First-principles data

Compound	Case	Theory	Remark	Result
a shorted capacitor of polar (Pca21) HfO2 (001) between N-ended TaN(111) electrodes	8 cation planes thick, rock-salt TaN strained to fit the film, abrupt single-domain model, polarization counted from cubic fluorite	PBEsol on r2SCAN+rVV10 geometries	the same calculation in HSE06 missed its lab check; an electrode reconstructed	E$_C$ − E$_F$ at the interface that the polarisation points away from 1.32 eV; Φ$_n$ (P pointing toward the interface) 3.24 eV; p-type Schottky barrier with polarisation pointing towards the interface 1.25 eV
the reaction cyclo[C(CH2O)CHCHCHCH]* → cyclo[C(CH2)CHCHCHCH]* + O* on Pt(111)	-	optB88-vdW//rev-vdW-DF2	not checked against measurements	surface reaction energy ΔE, each adsorbate in its own cell -0.42 eV
gaseous PdF4	name: palladium tetrafluoride	G0W0@ωB97X-D3(BJ)//ωB97X-D3(BJ)	not checked against measurements	electron binding energy of occupied level 1, numbered downward from the highest with degenerate levels taken together 13.4 eV; electron binding energy of occupied level 2, numbered downward from the highest with degenerate levels taken together 13.9 eV; electron binding energy of occupied level 3, numbered downward from the highest with degenerate levels taken together 14.0 eV; electron binding energy of occupied level 4, numbered downward from the highest with degenerate levels taken together 14.3 eV; electron binding energy of occupied level 5, numbered downward from the highest with degenerate levels taken together 14.5 eV; electron binding energy of occupied level 6, numbered downward from the highest with degenerate levels taken together 14.7 eV
amorphous In-Zn-O with In:Zn = 5:1	In atom (bonded to 5 O; to 6 O without the defect; 2.49 Å from the defect) at an O vacancy (charge 0; the missing O was bonded to 3 In and 1 Zn; nearest metals In at 2.0 Å, In at 2.2 Å, In at 2.5 Å, Zn at 3.3 Å and In at 3.5 Å)	HSE06 on r2SCAN geometries	such values missed their lab check, which had only other elements; a learned potential made the glass; it may ionize in a larger cell	¹¹⁵In NQCC (C_Q) -286 MHz
amorphous GeSe2	reaction Ge-Se + HCl → Ge-Cl + H-Se of one molecule with one Ge-Se bond, at one 2.35 Å bond picked as typical, with the attacked Ge bonded to 4 Se, and the leaving Se to 2 Ge at an angle of 107° to the bond	r2SCAN+rVV10	a learned potential made the glass	theoretical band gap at Γ of the host cell before the molecule is added 1.04 eV; theoretical E$_g$ (supercell, Γ, pre-reaction complex) 1.07 eV; theoretical Γ-point electronic gap of the cell in the reaction's final state 1.17 eV
freestanding Hf$_{0.5}$Zr$_{0.5}$O$_2$ membrane with (001) faces and 6 cation layers, derived from the polar oIII polymorph (Pca2_1)	polar axis c, Hf and Zr in alternate planes, 1×2 cell, with 2 × (OH⁻ added on the positive face and H⁺ added on the negative face), doped with 1 La for Hf and 1 F for O per 53 Å² cell, dopants in the middle layers	one-shot HSE06 on r2SCAN+rVV10 orbitals and geometries	not checked against measurements; includes a lasting rearrangement of the host; includes a rearrangement of a face	La incorporation energy from hexagonal La$_2$O$_3$ and HF with monoclinic HfO$_2$ and H$_2$O formed -0.840 eV per La
amorphous Ga-Zn oxide (Ga:Zn = 1:2)	Zn atom (bonded to 4 O; 2.40 Å from the defect) at an O vacancy holding one H (charge +1; as H on metal; the missing O was bonded to 1 Ga and 3 Zn; nearest metals Ga at 1.8 Å, Zn at 2.3 Å, Zn at 2.4 Å, Zn at 2.5 Å and Zn at 3.6 Å)	DFT (r2SCAN)	not checked against measurements; a learned potential made the glass; without the cell's charged background, about 0.2 eV higher per unit of positive charge; with the core hole its sign may differ	initial-state contribution to the Zn 1s binding energy shift from the average over Zn atoms in the defect-free film 0.21 eV; Zn 1s binding energy shift in the initial-state approximation, relative to the same atom without the defect -0.50 eV
gas-phase ion-pair formation e⁻ + V(SMe)4 → V(SMe)3⁺ (rearranged) + SMe⁻ + e⁻	-	PBE0-D3(BJ)//ωB97X-D3(BJ)	not checked against measurements	thermochemical onset at 0 K 8.14 eV
hydroxylated rutile SnO$_2$(110), 4.7 OH_t and 4.7 OH_b per nm²	surface O atom (bonded to H and Sn, and to Zn of the adsorbate; 0.1 Å above the adsorbate-free surface's top heavy atom; one of 2 alike) beside the adsorbed product of the step O-H* + O-ZnEt* → (O)2Zn* + C2H6 (earlier: ZnEt2 binds at O-H and loses Et as C2H6), coverage 0.78 per nm²	HSE06 ΔSCF on r2SCAN+rVV10 geometries	its lab check passed, but had no case like this; the product may have lower forms	O 1s binding energy (referenced to the vacuum level of the adsorbate-free surface, calibrated to one measured line) 537.33 eV; O 1s binding energy shift relative to the substrate peak 1.30 eV
α-Al$_2$O$_3$ (1$\bar{1}$02) surface without adsorbates	etch step CH3Cl(g) → CH3 (on 1 O) + Cl (on 1 Al) (CH3Cl breaking its C-Cl bond), 1.22 nm² cell	r2SCAN+rVV10	-	scissile Cl–C bond length in the transition structure 2.36 Å; lower bound on the imaginary frequency of the transition state 504 cm⁻¹
dissociation of adsorbed SiH$_3$Cl into adsorbed SiH$_2$Cl and H on the I-covered, Si-terminated NbSi$_2$(10$\bar{1}$2) surface (5.2 I nm⁻²)	1.53 nm² cell	rev-vdW-DF2	the saddle has no imaginary mode on a rigid slab; the layer rearranges into a higher form than its reference, and a lower one may exist; getting through the layer probably has a higher barrier	Si-H bond length in the transition state (breaking bond) 2.08 Å; net adsorbate charge at the transition state from Bader analysis -0.80 e; ΔZPE‡ (forward) -0.09 eV
Ga_Hf point defect close to the interface of amorphous HfO$_2$ on amorphous In$_3$GaZn$_2$O$_8$	5.8 Å into the amorphous HfO2 from interface 2, at a site bonded to 6 O, Fermi level at the VBM of amorphous In3GaZn2O8, against α-Ga and hcp Hf	HISS	one site in one model; a hybrid's energy for a metal is a doubtful reference; not checked against measurements	formation energy, charge state +1 4.98 eV; formation energy, charge state 0 7.10 eV; formation energy, charge state -1 8.61 eV
alpha-arsenic triselenide	Co$_\text{As}$ defect, on the 4e site with 3 Se neighbours at a mean 2.42 Å	hybrid DFT (HSE06)	less sure for a partly filled d or f shell; this method missed its lab check	(0/-1) level relative to the valence band maximum 0.43 eV; (0/-1) level's depth below the conduction band minimum 1.60 eV
S_C–H complex near the SiO$_2$/4H-SiC(11$\bar{2}$0) interface	2.2 Å into the 4H-SiC from interface 1	DFT (r2SCAN)	one site in one model; not checked against measurements	reaction energy ΔE for passivation with H$_2$ molecules as the atom reservoir (ΔE < 0 if exothermic, E$_F$ at midgap in 4H-SiC) -0.21 eV
single Co adatom on the Cu(111) surface whose outermost layer is one-quarter Ge	-	transition-state theory on RPBE with r2SCAN+rVV10's prefactor	not checked against measurements; the added element's arrangement is assumed	adatom hop rate per path along the easy diffusion direction at 25 °C 6.5e+10 s⁻¹
zircon-type hafnium silicate	(H$_\text{i}$–Al$_\text{Si}$) defect complex, charge +1, spin 1/2, about C1 symmetry, nucleus: Al with 4 O at 1.68 to 1.81 Å, part of the defect, 1.81 Å from the atom with the most spin	PBEsol on HSE06 geometries	the isotropic part lacks core polarization	²⁷Al isotropic hyperfine coupling constant -15.1 MHz; ²⁷Al anisotropic hyperfine constant b (A∥ = a + 2b) 0.85 MHz
vacancy-compensated Tm-doped Hf$_{0.5}$Zr$_{0.5}$O$_2$ (monoclinic, P21/c) with 12.5% Tm on cation sites and 3.12% vacancies on O sites	stress-free, one quasi-random Hf14Zr14Tm4O62 cell	DFT (LDA)	not checked against measurements	energy referenced to the polar Pca21 structure -17.0 meV per formula unit
Ru(EtCp)2 adsorbed on fluorinated monoclinic HfO2(001), with 7.6 bridging F per nm²	coverage 0.95 per nm², intact	r2SCAN+rVV10	one of several forms of this termination; the surface is metastable, as it has a lower form	shortest C-Hf bond length between adsorbate and surface 2.83 Å; largest change in Ru–C bond distance upon adsorption 0.019 Å; largest Δr(C–C) upon adsorption 0.017 Å
gas-phase dissociation MgCp(NHtBu) → MgCp + NHtBu	-	PBE0-D3(BJ)//ωB97X-D3(BJ)	not checked against measurements	dissociation energy at 0 K 3.11 eV
regular Si-Ge bond near the interface of SiO2 on Ge(001)	0.2 Å into the amorphous SiO2 from interface 2, total charge 0, reaction: Si-Ge + H2O → Si-OH + H-Ge	RPBE + transition-state theory with a kT/h prefactor	one path at one site in one model; not checked against measurements	log10 of the forward rate constant (s⁻¹) from the ZPE-corrected barrier at 125 °C 2.8; log10 of the forward rate constant (s⁻¹) from the ZPE-corrected barrier at 400 °C 7.1; common logarithm of the zero-point-corrected back-reaction rate in s⁻¹ at 125 °C 2.9; common logarithm of the zero-point-corrected back-reaction rate in s⁻¹ at 400 °C 7.2
a-InGaZnO (In:Ga:Zn = 5:1:3)	Zn atom (bonded to 4 O at 1.90 to 2.01 Å), defect-free, quenched sample 6	HSE06 on r2SCAN geometries	such values missed their lab check; a learned potential made the glass	⁶⁷Zn quadrupole coupling C_Q (eQV_zz/h) -20.4 MHz
gallium nitride (GaN)	(Be$_\text{Ga}$–Be$_\text{Ga}$) defect complex, charge -1, Cs symmetry, local vibrational mode: the highest of 9	DFT (r2SCAN)	may lie within the host's longitudinal optical band	harmonic wavenumber 783 cm⁻¹; harmonic wavenumber after ¹⁴N → ¹⁵N isotope substitution at an N site 1.70 Å from the defect Be atom 778 cm⁻¹
oxygen vacancy near the a-Al$_2$O$_3$/β-Ga$_2$O$_3$($\bar{2}$01) interface	3.1 Å into the β-Ga2O3 from interface 2, total charge +1, reaction: H in the O vacancy → the vacancy + H on a nearby anion	HISS	one path at one site in one model; not checked against measurements	forward energy barrier 2.57 eV; reverse barrier 1.22 eV; ΔE = E$_{final}$ − E$_{initial}$ 1.36 eV
reaction Cu(hfac)(vtms)* → Cu(vtms)* + hfac* on Al/Cu-terminated θ-CuAl2(101)	hfac: hexafluoroacetylacetonate, vtms: vinyltrimethylsilane, SiC5H12	optB88-vdW//rev-vdW-DF2	this method puts whole depositions too far uphill; the surface itself rearranges	surface reaction energy ΔE, each adsorbate in its own cell -0.77 eV